Calculated properties

Task: estimate the HSE06 hybrid DFT result for KPdS2 [No. 10].
Answer: theoretical least direct gap 2.51 eV

Task: estimate the r2SCAN+rVV10 result for ordered Hf0.5Ti0.5F3 [No. 148].
Answer: theoretical least direct gap 0.99 eV